{"formula": "Ta14Nb4W6GeS3", "sg": "P4mm", "xc": "PBEsol", "bulk modulus [GPa]": 180}